First-principles data

## Sn(NMe2)4 adsorbed on aminated monoclinic HfO2(001), with 3.8 bridging NH2 and 3.8 bridging OH per nm², coverage 0.95 × 10¹⁴ cm⁻², molecular state
r2SCAN+rVV10 results
remark: the surface is metastable, as it has a lower form; at best metastable, as a reacted form is lower in r2SCAN+rVV10
E$_{def}$,surf: 0.60 eV
adsorbate contribution to the deformation energy: 1.70 eV
interaction energy (E$_{int}$) of the distorted fragments, adsorbate and surface: -3.59 eV
non-local van der Waals contribution to the adsorption energy: -1.13 eV

## SiMe3(NHSiMe3) adsorbed on Si(111), with one Cl on each top Si atom, coverage 0.87 × 10¹⁴ cm⁻², molecular state
r2SCAN+rVV10 results
E$_{def}$,surf: 0.00 eV
adsorbate contribution to the deformation energy: 0.03 eV
interaction energy (E$_{int}$) of the distorted fragments, adsorbate and surface: -0.47 eV
non-local van der Waals contribution to the adsorption energy: -0.37 eV